An O atom (bonded to 1 In, 2 Ga and 1 Zn at 1.97 to 2.20 Å) in amorphous InGaZnO4 (a-InGaZnO4) (sample 3, generated by quenching, no defect introduced) was studied in LAK on r²SCAN geometries (remark: such values missed their lab check; a learned potential made the glass), where its ¹⁷O quadrupolar coupling constant C_Q equals 1.80 MHz.